gas-phase ion-pair formation e⁻ + Ti(iPr)Cl3 → TiCl3⁻ + iPr⁺ + e⁻ / B2GP-PLYP-D3(BJ)//ωB97X-D3(BJ) (remark: not checked against measurements) / thermochemical threshold energy at 0 K 7.52 eV
Cl_O defect in melt-quenched amorphous InGaZnO4 (quench rate: 3 K/ps), O site with d(O–Zn) = 1.99 Å and d(O–In) = 2.03, 2.05 Å in the defect-free cell / DFT-r2SCAN (remark: a learned potential made the glass; not checked against measurements; one site in one model; in a larger cell the conduction band may take its electrons; includes a lasting rearrangement of the glass) / transition level below conduction band (+1/-1) -0.92 eV
Ir_4 cluster on α-cristobalite SiO2(101) (4.9 NH2/nm²), putative global minimum, unreacted with the surface / r2SCAN+rVV10 (remark: this method missed its lab check; may include a change of the surface itself; rests on an intact structure that is metastable against reacting with the surface; the surface is metastable, as it has a lower form) / binding energy per atom against isolated adatoms (positive if bound) 1.11 eV / energy to detach one atom as an isolated adatom 1.76 eV / energy per atom relative to the bulk metal 3.42 eV / binding energy per atom against free atoms (positive if bound) 4.16 eV / energy to split into adsorbed clusters of 2 and 2 atoms 3.00 eV
Si, nitrogen-tin pair (N_i–Sn_Si), charge 0, spin 1/2, about Cs symmetry, nucleus: Si with 4 Si at 2.33 to 2.36 Å, 3.75 Å from the atom with the most spin, mean of 2 alike / DFT-HSE06 (remark: sensitive to the k-mesh; the isotropic part lacks core polarization) / principal ²⁹Si hyperfine value (smallest in size) -20.0 MHz / principal ²⁹Si hyperfine value (middle in size) -20.9 MHz / principal ²⁹Si hyperfine value (largest in size) -30.0 MHz
clean molybdenum (110) surface, reaction MoCp2H2 → MoH(C5H5)2* + H* (MoCp2H2 = bis(cyclopentadienyl)dihydridomolybdenum) at a full inhibitor layer of acetic acid (bound by AcOH → C2H3O* + O* + ½ H2; 3.9 per nm²), A = 1.54 nm², P = 10 Pa / transition-state theory on rev-vdW-DF2//r2SCAN+rVV10 (remark: not checked against measurements; a higher saddle may lie on the way; a spectator ligand has slipped on or left its metal; assumes that the H is carried off; with estimated vibrations) / log10 of the net rate per site in s⁻¹, ignoring competing reactions (150 °C) -1.7 / log10 of the net rate per site in s⁻¹, ignoring competing reactions (250 °C) -1.7 / log10 of the net rate per site in s⁻¹, ignoring competing reactions (350 °C) -1.6
InP, antimony-on-indium substitution (Sb_In), charge +2, atom: In with 4 P at 2.54 to 2.63 Å, 4.2 Å from the defect / HSE06 ΔSCF on r2SCAN geometries (remark: such values missed their lab check, which had only other elements; one k-point can split like atoms by about 0.3 eV) / core-level In 3d binding-energy shift (relative to the perfect crystal) 0.57 eV
Ru(0001)-(2×2) with 0.25 ML of O in hcp sites, intact adsorbed HNMe2, surface coverage 0.99 nm⁻² / r2SCAN on r2SCAN+rVV10 geometries / work function with the adsorbate 4.21 eV
gas-phase reaction Ag(NMe2) → Ag + NMe2 / PBE0-D3(BJ) / Ag-N distance to the leaving ligand in the reactant 2.063 Å / total Wiberg-Mayer bond order to the leaving ligand 0.77 / relaxed force constant of the bond that breaks 167 N/m / Bader charge on the leaving ligand in the reactant -0.38 e / electronic dissociation energy to unrelaxed fragments 108 kJ/mol